| Compound | Symmetry | System | Method | Remark | Result |
|---|---|---|---|---|---|
| CdZn4O5 | I-4m2 | F on O's site, site 4f at 0 0.5 0.06 | hybrid DFT (HSE06) | - | transition level above valence band (+1/0) 1.86 eV; transition level below conduction band (+1/0) 0.02 eV |
| kyanite-type Al2GeO5 | - | Al antisite on the Ge site, site 2i at 0.31 0.29 0.67 | r²SCAN with HSE06 band edges | further charges may be stable | transition level above valence band (0/-1) 1.83 eV; transition level below conduction band (0/-1) 4.21 eV |
| monoclinic zirconium(IV) oxide | - | Y-C pair (Y_Zr–C_O) | DFT (r2SCAN) | - | transition level above valence band (+3/+2) 2.07 eV; transition level above valence band (+2/0) 2.42 eV; transition level above valence band (0/-1) 2.67 eV; transition level above valence band (-1/-3) 2.58 eV |
| Cs3Tb2DyS6 | C2/m | vacant Cs site, site 4g at 0 0.33 0 | DD-RSH-CAM | further charges may be stable; 4f levels left out | transition level above valence band (0/-1) 0.44 eV; transition level below conduction band (0/-1) 3.25 eV |
| beta-Ga2O3 | C2/m | C on O's site, site 4i at 0.5 0 0.76 | hybrid DFT (HSE06) | further charges may be stable | transition level above valence band (+4/+3) 1.70 eV; transition level below conduction band (+4/+3) 2.50 eV; transition level above valence band (+3/+2) 1.74 eV; transition level below conduction band (+3/+2) 2.47 eV; transition level above valence band (+2/0) 1.96 eV; transition level below conduction band (+2/0) 2.25 eV |
| C6H3Cl2OTl | P2_1/c | vacant H site, site 4e at 0.14 0.68 0.57 | r²SCAN+rVV10 with HSE06 band edges | - | transition level above valence band (0/-1) 1.51 eV; transition level below conduction band (0/-1) 2.27 eV |
| tungstenite (tungsten(IV) sulfide) | P6_3/mmc | Mo-Cl pair (Mo_W–Cl_S) | hybrid DFT (HSE06) | - | transition level above valence band (+1/0) 0.84 eV; transition level below conduction band (+1/0) 0.67 eV |
| Al2GeO4F2 | Pnma | F on O's site, site 4c at 0.03 0.25 0.28 | r²SCAN with HSE06 band edges | - | transition level above valence band (+1/0) 4.88 eV; transition level below conduction band (+1/0) 1.59 eV; transition level above valence band (0/-1) 5.20 eV; transition level below conduction band (0/-1) 1.26 eV |
| alpha-Al2O3 | R-3c | Zn on Al's site next to a vacancy of Al | DFT (r2SCAN) | Zn_Al–v_Al can rearrange into a lower defect | transition level above valence band (-1/-2) 1.16 eV; transition level above valence band (-2/-3) 1.35 eV |
| K2TiO3 | Cmcm | Cl on O's site, site 4c at 0 0.84 0.25 | hybrid DFT (HSE06) | - | transition level above valence band (+1/0) 3.68 eV; transition level below conduction band (+1/0) 1.51 eV |
| yttrium orthoscandate | Ibca | Pm dopant on an Y site, site 8e at 0 0.25 0.04 | hybrid DFT (HSE06) | 4f levels left out | transition level above valence band (0/-1) 5.31 eV; transition level below conduction band (0/-1) 0.32 eV; transition level above valence band (-1/-2) 5.40 eV; transition level below conduction band (-1/-2) 0.24 eV |
| magnesium metaphosphate | C2/c | N dopant on an O site, site 8f at 0.08 0.11 0.15 | r²SCAN with HSE06 band edges | further charges may be stable | transition level above valence band (0/-1) 2.49 eV; transition level below conduction band (0/-1) 5.25 eV |
| Ca5Si2N6 | C2/m | vacant Ca site, site 4h at 0 0.24 0.5 | r²SCAN with HSE06 band edges | - | transition level above valence band (-1/-2) 0.90 eV; transition level below conduction band (-1/-2) 2.83 eV |
| bixbyite diindium trioxide | - | vacant In site | hybrid DFT (HSE06) | the host may rearrange around v_In(+1) | transition level above valence band (+1/0) 0.83 eV; transition level below conduction band (+1/0) 1.78 eV |
| NaCdAs | Pnma | vacant Na site | hybrid DFT (HSE06) | - | transition level above valence band (0/-1) 0.02 eV; transition level below conduction band (0/-1) 0.22 eV |
| Cs2RbInP2 | Ibam | Rb antisite on the In site | hybrid DFT (HSE06) | - | transition level above valence band (+2/+1) 0.00 eV; transition level below conduction band (+2/+1) 1.55 eV; transition level above valence band (+1/-1) 0.54 eV; transition level below conduction band (+1/-1) 1.01 eV; transition level above valence band (-1/-2) 0.83 eV; transition level below conduction band (-1/-2) 0.73 eV |